First-principles data

Within HSE06 on r2SCAN geometries, a Zn atom (bonded to 4 O at 1.91 to 2.14 Å) in a-InGaZnO4 cooled at a rate of 270 × 10¹² K/s (no defects, quench #2) (remark: such values missed their lab check; a learned potential made the glass; the sign means little, as η is near 1) is found to have a ⁶⁷Zn quadrupole coupling constant (C_Q) of 26.3 MHz.